Task: estimate the optB88-vdW result for skutterudite CeFe4P12.
Answer: total magnetic moment per atom 0.00 μB/atom

Task: estimate the r2SCAN result for filled skutterudite CaFe4Sb12 (remark: in its own antiferromagnetic order).
Answer: total magnetic moment per atom 0.00 μB/atom

Q: What does LAK give for monoclinic Cr1 Ge2 Li1 O6 in P21/c, no. 14?
A: The total magnetic moment per atom is 0.30 μB/atom.

Q: What does HSE06+D3 give for orthorhombic Ce1 Pt1 in Cmcm, no. 63?
A: The total magnetic moment per atom is 0.54 μB/atom.